{"compound": "amorphous InGaZnO4 with a low mass density of 5.24 g cm⁻³", "system": "O atom (bonded to 2 In and 2 Zn; 3.71 Å from the defect) at interstitial H (charge -1; as a hydroxyl; nearest metals Zn at 2.7 Å, In at 2.8 Å, Ga at 2.8 Å, In at 3.0 Å and Zn at 3.1 Å)", "method": "r²SCAN", "remark": "such values missed their lab check; a learned potential made the glass; metals trap two of the electrons, and in HSE06 such forms are almost never as stable as charge +1; includes a lasting rearrangement of the glass", "¹⁷O NMR quadrupolar coupling parameter C_Q [MHz]": 2.23, "asymmetry ηQ of the quadrupole coupling tensor": 0.04}